Simulation summary

According to HSE06 ΔSCF, an O atom (bonded to 3 Hf at 2.04 to 2.16 Å; 2.2 Å from the defect's centre; 4.5 Å into the amorphous HfO2 from the SiO2/HfO2 interface nearest the channel's lower face) at an O vacancy (charge 0; 4.5 Å into the amorphous HfO2 from the SiO2/HfO2 interface nearest the channel's upper face) in a stack of (001) silicon with HfO2 over an interlayer of SiO2 (remark: atoms' shifts narrowly missed their lab check; one small model of the interface; includes this model's interface dipole) has an O 1s BE shift vs. the mean BE inside defect-free a-SiO2 on the channel's top surface of -1.91 eV.

At the PBEsol ΔSCF on HSE06 geometries level, an O atom (bonded to 3 Ga at 1.88 to 1.98 Å; 2.3 Å from the defect's centre; 4.1 Å into the amorphous InGaZnO4 from the interface) at N on O's site with added H (charge +5; spin moment 1 μB; 3.7 Å into the amorphous InGaZnO4 from the interface) in a stack of amorphous Al2O3 on an amorphous InGaZnO4 substrate (remark: atoms' shifts narrowly missed their lab check; one small model of the interface; the mean of any spin-split line; includes a wider rearrangement of the stack; an unsure alignment; atoms move off their sites) shows a core-level shift (CLS) of O 1s from its mean binding energy inside the pristine (defect-free) amorphous InGaZnO4 of 1.62 eV.